Calculated properties

* In₂Se₂S in I4₁md, Seᵢ, at the chemical potential limit most favorable to the defect: r²SCAN+rVV10 with HSE06 band edges (remark: further charges may be stable) defect formation energy with EF halfway between the VBM and CBM 0.35 eV
* Bi₂Te₃ in C2/m, Bi_Te, 4i site at (0.43, 0, 0.14), under the growth conditions most favorable for the defect: r²SCAN+rVV10 with HSE06 band edges defect formation energy with EF halfway between the VBM and CBM 0.73 eV
* Be₃ZnSe₄ in P4̄3m, V_Be, at the chemical potential limit most favorable to the defect: r²SCAN with HSE06 band edges defect formation energy with EF halfway between the VBM and CBM 0.25 eV
* AgSrP in P6₃/mmc, Srᵢ, at the chemical potential limit most favorable to the defect: r²SCAN with HSE06 band edges (remark: further charges may be stable) defect formation energy with EF halfway between the VBM and CBM 4.58 eV